Simulation summary

Cs2NbSbW2O12 [C2/m]
functional: DFT (PBEsol)
remark: doubtful: the cell and its end members may not have kept one structure
E_mix (ref. CsSbWO6 and CsNbWO6, both Imma): -3.121 meV/atom